First-principles data

Compound; Space group; Case; Theory; Remark; Result
m-HfO2; -; In-F pair (In_Hf–F_O), charge +1, spin 1/2, on the O site with 3 Hf at a mean 2.08 Å, about C1 symmetry, nucleus: F with 2 Hf at 2.13 to 2.15 Å and 1 In at 2.38 Å, part of the defect, 2.8 Å from the atom with the most spin; r²SCAN on HSE06 geometries; -; net spin on the atom (in its Voronoi cell) 0.000 electrons
zincblende GaAs; -; Ga-B pair (Ga_As–B_Ga), charge +1, spin 1/2, about Cs symmetry, nucleus: Ga with 3 As at 2.44 to 2.47 Å and 1 Ga at 2.57 Å, 2.57 Å from the atom with the most spin, mean of 2 alike; HSE06; probably depends on the cell's size; "net spin on the atom (in its Voronoi cell) 0.141 electrons; net s spin on the atom (in its PAW sphere) 0.019 electrons; net p spin on the atom (in its PAW sphere) 0.101 electrons; net d spin on the atom (in its PAW sphere) 0.009 electrons"
cubic Y2O3; -; Zr-F pair (Zr_Y–F_O), charge -1, spin 1/2, on the Y site with 6 O at a mean 2.28 Å, about C1 symmetry, nucleus: Y with 6 O at 2.23 to 2.36 Å, 3.76 Å from the atom with the most spin; HSE06; -; "net spin on the atom (in its Voronoi cell) 0.117 electrons; net s spin on the atom (in its PAW sphere) 0.004 electrons; net p spin on the atom (in its PAW sphere) 0.018 electrons; net d spin on the atom (in its PAW sphere) 0.054 electrons; net f spin on the atom (in its PAW sphere) 0.004 electrons"
diamond cubic Si; Fd-3m; Bi-Au pair (Bi_Si–Au_Si), charge +1, spin 3/2, about C3v symmetry, nucleus: Si with 3 Si at 2.34 Å and 1 Bi at 2.62 Å, 4.41 Å from the atom with the most spin, mean of 3 alike; PBEsol on HSE06 geometries; "the ground state is unsure; not a gapped ground state in this method"; net spin on the atom (in its Voronoi cell) 0.057 electrons
monoclinic ZrO2; -; Sc-Nb pair (Sc_Zr–Nb_Zr), charge -1, spin 1/2, about C1 symmetry, nucleus: Nb with 7 O at 1.96 to 2.31 Å, part of the defect and with the most spin; PBEsol on HSE06 geometries; -; net spin on the atom (in its Voronoi cell) 0.648 electrons
diamond-cubic Ge; Fd-3m; Sb on Ge's site next to a vacancy of Ge, at the measured lattice, charge -2, spin 1/2, about Cs symmetry, nucleus: Ge with 4 Ge at 2.45 to 2.46 Å, 4.3 Å from the atom with the most spin, mean of 2 alike; DD-PBE0 on HSE06 geometries; probably depends on the cell's size; net spin on the atom (in its Voronoi cell) 0.016 electrons
wurtzite AlN; -; N-Si pair (N_i–Si_Al), charge +1, spin 1/2, about Cs symmetry, nucleus: Al with 5 N at 1.90 to 2.17 Å, 2.17 Å from the atom with the most spin; r²SCAN on HSE06 geometries; -; net spin on the atom (in its Voronoi cell) -0.003 electrons
4H-SiC; P63mc; F on C's site next to Ga on Si's site, 4H polytype, charge +1, spin 1/2, on the hexagonal site of Si and the quasi-cubic site of C, about C1 symmetry, nucleus: Si with 3 C at 1.85 to 1.86 Å, with the most spin; DD-PBE0 on HSE06 geometries; this charge is never the stable one; net spin on the atom (in its Voronoi cell) 0.380 electrons
HfZrO4; Pc; F on O's site next to Y on Hf's site, polar orthorhombic phase, Hf and Zr in alternate (001) planes, charge +1, spin 1/2, on the O site with 2 Hf and 1 Zr at a mean 2.11 Å, about C1 symmetry, nucleus: F with 1 Y at 2.20 Å, 1 Zr at 2.21 Å, 1 Hf at 2.23 Å and 1 O at 2.41 Å, part of the defect, 3.17 Å from the atom with the most spin; PBEsol on HSE06 geometries; a lower, rearranged state exists; net spin on the atom (in its Voronoi cell) 0.000 electrons
HfSiO4; I41/amd; F on O's site next to N on O's site, charge +1, spin 1/2, about Cs symmetry, nucleus: Si with 3 O at 1.62 to 1.63 Å and 1 N at 1.74 Å, 1.74 Å from the atom with the most spin; DD-PBE0 on HSE06 geometries; -; net spin on the atom (in its Voronoi cell) 0.014 electrons
β-Ga2O3; -; Li-F pair (Li_Ga–F_O), charge +2, spin 3/2, on the Ga site with 4 O at a mean 1.84 Å and the O site with 4 Ga at a mean 2.01 Å, about Cs symmetry, nucleus: Ga with 6 O at 1.93 to 2.06 Å, 4.4 Å from the atom with the most spin, mean of 2 alike; PBEsol on HSE06 geometries; the ground state is unsure; net spin on the atom (in its Voronoi cell) -0.005 electrons
hexagonal La2O3; -; O-Hf pair (O_i–Hf_La), charge 0, spin 1/2, about Cs symmetry, nucleus: La with 7 O at 2.28 to 2.78 Å, 5.49 Å from the atom with the most spin; DD-PBE0 on HSE06 geometries; this charge is never the stable one; net spin on the atom (in its Voronoi cell) 0.001 electrons
ZrSiO4; I4_1/amd; P replacing Si, charge -2, spin 1/2, about C1 symmetry, nucleus: P with 3 O at 1.65 to 1.83 Å and 1 Si at 2.45 Å, part of the defect and with the most spin; HSE06; this charge is never the stable one; "net spin on the atom (in its Voronoi cell) 0.492 electrons; net s spin on the atom (in its PAW sphere) 0.085 electrons; net p spin on the atom (in its PAW sphere) 0.249 electrons; net d spin on the atom (in its PAW sphere) 0.024 electrons"
C; Fd-3m; Al-vacancy complex (V_C–Al_C), charge -1, spin 1, about D3d symmetry, nucleus: C with 4 C at 1.53 to 1.55 Å, 2.45 Å from the atom with the most spin, mean of 12 alike; r²SCAN on HSE06 geometries; -; net spin on the atom (in its Voronoi cell) 0.018 electrons
α-Al2O3; R-3c; C on Al's site next to Si on Al's site, charge -1, spin 1/2, about C1 symmetry, nucleus: C with 2 O at 1.41 to 1.43 Å and 1 Si at 1.79 Å, part of the defect and with the most spin; r²SCAN on HSE06 geometries; -; net spin on the atom (in its Voronoi cell) 0.708 electrons
low quartz (SiO2); -; Re replacing Si, charge +1, spin 1, about C2 symmetry, nucleus: Si with 4 O at 1.59 to 1.66 Å, 3.24 Å from the atom with the most spin, mean of 2 alike; r²SCAN on HSE06 geometries; -; net spin on the atom (in its Voronoi cell) 0.008 electrons
zincblende InP; -; vacancy-Mg pair (V_P–Mg_In), charge +1, spin 1/2, about C3v symmetry, nucleus: P with 4 In at 2.52 to 2.59 Å, 2.52 Å from the atom with the most spin, mean of 3 alike; r²SCAN on HSE06 geometries; this charge is never the stable one; net spin on the atom (in its Voronoi cell) 0.030 electrons
rutile SnO2; P4_2/mnm; Ru replacing Sn, charge +1, spin 3/2, about D2h symmetry, nucleus: Sn with 6 O at 2.04 to 2.12 Å, 3.2 Å from the atom with the most spin, mean of 2 alike; r²SCAN on HSE06 geometries; -; net spin on the atom (in its Voronoi cell) 0.013 electrons
zincblende GaP; -; Zn-Mg pair (Zn_Ga–Mg_Ga), charge -1, spin 1/2, about Cs symmetry, nucleus: P with 4 Ga at 2.35 to 2.37 Å, 3.73 Å from the atom with the most spin, mean of 2 alike; HSE06; probably depends on the cell's size; "net spin on the atom (in its Voronoi cell) 0.029 electrons; net s spin on the atom (in its PAW sphere) 0.001 electrons; net p spin on the atom (in its PAW sphere) 0.019 electrons"
zinc-blende SiGe; F-43m; Hg on Si's site, an ordered alloy, charge -1, spin 1/2, about Cs symmetry, nucleus: Si with 4 Ge at 2.39 to 2.41 Å, 6.15 Å from the atom with the most spin, mean of 2 alike; r²SCAN on HSE06 geometries; sensitive to the k-mesh; net spin on the atom (in its Voronoi cell) 0.029 electrons